First-principles data

| crystal | symmetry | case | theory | remark | result |
|---|---|---|---|---|---|
| MnFe2Pt | #25 | +2% biaxial strain in the (100) plane | DFT-PBE | - | a-axis length 2.997 Å; b-axis lattice constant 4.243 Å; unit-cell parameter c 8.507 Å; density 11.11 g cm⁻³; average nearest-neighbour interatomic distance 2.567 Å; shortest Fe–neighbor distance in the first coordination shell 2.512 Å |
| Sb8Se3S | #156 | on the lattice of Bi8Se3S | PBE+D3(BJ) | - | average nearest-neighbour interatomic distance 2.901 Å; d_avg (Sb site to first-shell neighbours) 3.052 Å |
| MoSeTe | #164 | -3.6% biaxial strain in the (0001) plane | PBE+D3(BJ) | without LO-TO splitting | highest Γ-point phonon frequency 330 1/cm |
| Co2GeSi | #11 | - | DFT-PBEsol | - | density 7.517 g cm⁻³; average nearest-neighbour interatomic distance 2.286 Å; a-axis length 5.337 Å; b-axis lattice constant 3.002 Å; unit-cell parameter c 6.027 Å; conventional-cell β 90.18 ° |
| CaMnSb2 | I4/mmm | at 8 GPa | DFT-r2SCAN | - | highest spin magnetic moment among all atomic sites 3.901 Bohr magnetons |
| Ag3Cu3Sn2 | Pmm2 | +2% biaxial strain in the (001) plane | DFT (LDA) | - | V/N 16 A^3/atom |
| MnFePdNi | #99 | - | DFT-r2SCAN | - | V/N 13 A^3/atom |
| Ba2ReCrO6 | #139 | - | PBE+U | - | highest spin magnetic moment among all atomic sites 2.760 Bohr magnetons |